First-principles data

HSE06 gives the phosphorus–nitrogen complex (P(Si)–N(O)) in hafnon (HfSiO4) (charge -1, spin 1/2, about C1 symmetry, nucleus: Si with 4 O at 1.61 to 1.63 Å, 3.65 Å from the atom with the most spin) (remark: this charge is never the stable one) a local spin population from Voronoi analysis of 0.008 electrons, an atomic p spin population ρp (PAW sphere) of 0.003 electrons and an integrated d spin density inside the atomic PAW sphere of 0.002 electrons. LDA predicts that the ZrSSe/HfSe2 heterobilayer (ZrSSe on top, ordered S-Zr-Se from the bottom) under interlayer sliding from AbC AbC to AbC BcA stacking (stacking notation starts at the bottom, capitals mark anions, common in-plane lattice imposed on the layers) (remark: not checked against measurements; rough, as the gap is nearly or fully closed) has a change in the vacuum-to-vacuum electric potential difference, top minus bottom of -58.2 mV, a magnitude of ΔP_2D/2 on switching (out-of-plane dipole per unit area) of 0.257 pC/m, an energy barrier for sliding out of AbC AbC stacking of 43.17 meV per unit cell, an areal sliding energy barrier out of AbC AbC stacking of 3.710 meV Å⁻², an energy barrier for sliding out of AbC BcA stacking of 0.64 meV per unit cell and a peak interlayer shear stress out of AbC AbC stacking of 603 MPa. DD-PBE0 on HSE06 geometries predicts that Ir on Si's site in β-Si3N4 (P63/m) (charge -1, spin 1, about Cs symmetry, nucleus: Si with 4 N at 1.67 to 1.79 Å, 2.8 Å from the atom with the most spin) (remark: the ground state is unsure) has a local spin population from Voronoi analysis of 0.004 electrons. r2SCAN+rVV10 gives the reaction O-Zr(NEtMe)3* + H → O-Zr(NEtMe)2(NMeCHMe)* + H2 (hydrogen abstraction by a radical; following O-H* + Zr(NEtMe)4 → O-Zr(NEtMe)3* + HNEtMe; the grafted Zr is bonded to one O and one OH of the surface) on α-cristobalite SiO2(101) slab with 4.9 single Si–OH groups per square nanometer of surface (simulation box cross-sectional area: 1.63 nm2) (remark: the saddle may be that of another motion) a H···H distance at the TS (bond formation) of 2.06 Å and a TS bond length of the scissile C-H bond of 1.11 Å. r2SCAN gives tetragonal (P42/nmc) HfO2:Sc,H with Sc at a cation-site fraction of 3.12% and H at an anion-site fraction of 1.56% (relaxed lattice parameters and positions (zero stress), one Hf31ScO63H SQS, no configurational averaging) (remark: the same calculation in r2SCAN+rVV10 missed its lab check) a relative energy (polar Pca2_1 phase = 0) of 79.6 meV per formula unit. r2SCAN gives Rh on Nb's site in ferroelectric LiNbO3 (R3c) a minimum Rh–O interatomic distance in charge state -2 of 2.01 Å, a displacement of Rh from the lattice site in charge state -2 of 0.17 Å, a minimum Rh–O interatomic distance in charge state -3 of 2.03 Å and a displacement of Rh from the lattice site in charge state -3 of 0.18 Å. HSE06-D3(BJ)//r2SCAN+rVV10 predicts that the reaction Ti(HCOO)3* + F* → Ti vacancy + TiF(HCOO)3(g) at a top Ti atom (originally bonded to 4 O and 2 F) on anatase TiO2(101) fluorinated to 10.3 F per nm² (periodic surface cell, 1.16 nm² in area) (remark: not checked against measurements) has an etch product desorption energy of 3.56 eV. PBEsol on HSE06 geometries predicts that the vacancy–silicon complex (V(Al)–Si(Al)) in wurtzite AlN (P63mc, hexagonal) (charge 0, spin 1, about C1 symmetry, nucleus: Al with 4 N at 1.87 to 1.90 Å, 1.87 Å from the atom with the most spin) has a ²⁷Al quadrupolar coupling constant of 3.03 MHz and a local spin population from Voronoi analysis of 0.001 electrons.